DFT results

We ran the Boltzmann equation for a metal (on r2SCAN's electron-phonon coupling, with PBEsol's spin-orbit correction) on Sc5SbTe5 in C2/m, #12 and found that its conduction-electron mean free path at 300 K calculated with r2SCAN plus any correction for spin-orbit interaction is 7.6 nm, its phonon contribution to the electrical resistivity at 300 K at the r2SCAN level, with any spin-orbit coupling (SOC) correction included is 36.14 μΩ-cm, its electrical resistivity of a square nanowire 8 nm wide at 300 K (r2SCAN, with any SOC correction) is 47.7 μΩ-cm, its τ_Drude(300 K) is 14.6 fs, its ρ_max/ρ_min over directions (r2SCAN, SOC-corrected where applicable) is 1.38 and its r2SCAN electron-phonon resistivity at 300 K in the lowest-resistivity direction, including any SOC correction is 32.46 μΩ-cm.
When actinium nitride in Fm-3m, #225 is calculated with r2SCANh, the mean atomic volume is 21.1 Å3/atom.
When AlTi4Si2N8 in P6_3mc, #186 is calculated with r2SCAN, the formation enthalpy is -1.59 eV atom⁻¹.
We ran r2SCAN on BaMg2BiSb in Pnma, #62 and found that its formation enthalpy is -0.85 eV atom⁻¹.
We ran r2SCAN on PtBe2 in I4/mmm, #139 and found that its mass density is 11.33 g cm⁻³, its energy above the convex hull of competing phases is 121 meV per atom, its cohesive energy E_c is 4.96 eV atom⁻¹ and its total DOS at the Fermi energy is 0.42 per eV per atom.
We ran r2SCAN on the (001) surface of BeAlCrSe4 in Imma and found that its E_surf is 0.55 J/m2.
We ran PBEsol on the (111) surface of Y6Al2O in Fm-3m, #225 and found that its work function is 3.56 eV.
We ran r2SCAN on the (100) surface of LiLaPt2O4 in P4_2/mmc, #131 and found that its E_surf is 0.93 J/m2.
We ran r2SCAN on Cd2SeS in P3m1, #156 and found that its formation enthalpy is -0.78 eV atom⁻¹.
When MgBe2Cl6 in Ibam is calculated with HSE06, the magnetic moment per atom is 0.00 μB/atom.
When Rb2InGaTe4 in I-42m, #121 (temperature: 600, bands: hse06, carriers: electrons, doping: 19) is calculated with perturbation theory (r2SCAN), the ε_∞ (AMSET input) is 6.4.
When ThCu2P2 in P-3m1, #164 (temperature: 300) is calculated with Boltzmann equation in PET-MAD, on a structure that the potential relaxed and DFT didn't, the relative coherence contribution to the lattice thermal conductivity at 300 K (BTE, machine-learned potential) is 2.00 %, the four-phonon scattering fraction for heat-carrying phonons at 300 K (BTE, MLIP) is 21.0 %, the phonon MFP at 50% of cumulative κ_L at 300 K from the Boltzmann transport equation with an MLIP is 19.9 nm, the κ_L along a at 300 K (MLIP, BTE) is 6.65 W/(m K), the κ_lat along the b axis at 300 K from the phonon Boltzmann equation with a machine-learned potential is 6.65 W/(m K) and the κ_L,c(300 K) from MLIP + phonon BTE is 1.62 W/(m K).
We ran r2SCAN on the (10-10) surface of CuTaSe2 in P6_3mc, #186 and found that its work function is 4.86 eV.
We ran r2SCAN on LiAlC in F-43m, #216 and found that its calculated smallest direct gap is 3.86 eV.
We ran r2SCAN on CuB4S5 in C2/m and found that its magnetic moment per atom is 0.00 μB/atom.
We ran r2SCAN on FeCoSi4 in R-3m and found that its G is 58 GPa and its elastic modulus (E) is 157 GPa.
When strontium peroxide in I4/mmm, #139 is calculated with r2SCAN, the ε_elec from r2SCAN is 3.10.
When Tm11S14 in P-1, #2 is calculated with r2SCAN, the mean atomic volume is 22.2 Å3/atom.
We ran r2SCAN on BaPbAl4O8 in Ama2, #40 and found that its bulk modulus B_0 is 74 GPa.
We ran HSE06 on Zn2InSbO6 in R3, #146 and found that its calculated smallest direct gap is 3.17 eV and its mass density is 6.75 g cm⁻³.
When GeS2 in P-4m2 is calculated with r2SCAN+rVV10, the G is 17 GPa and the elastic modulus (E) is 44 GPa. In experiments on GeS2 (amorphous), the shear modulus is 8.9 GPa and the Young's modulus is 20 GPa.
We ran Boltzmann equation in r2SCAN+U on layered lithium chromium oxide (temperature: 300, grain: 20) (remark: without scattering by spins) and found that its average lattice thermal conductivity at 300 K from the Boltzmann transport equation with r2SCAN+U is 15.23 W/(m K), its lattice thermal conductivity along the least conductive direction at 300 K (BTE, r2SCAN+U) is 5.27 W/(m K), its lattice thermal conductivity anisotropy κ_max/κ_min at 300 K (r2SCAN+U, BTE) is 3.84 and its mean phonon thermal conductivity κ_ph at 300 K and 20 nm grain size calculated using r2SCAN with a Hubbard U correction is 8.1 W/(m K).
When Rh6VO4(PO4)5 in Amm2, #38 is calculated with r2SCAN, the mean atomic volume is 10.9 Å3/atom.
When gadolinium metaborate in P-1, #2 is calculated with HSE06, on the structure from r2SCAN, the ε_∞ is 2.78.